* wurtzite GaN (P63mc), interstitial W, charge +1, spin 1/2, about Cs symmetry, nucleus: Ga with 4 N at 1.88 to 1.96 Å, 3.51 Å from the atom with the most spin: DD-PBE0 on HSE06 geometries CQ(⁶⁹Ga) 15.7 MHz, Voronoi spin population of the atom 0.005 electrons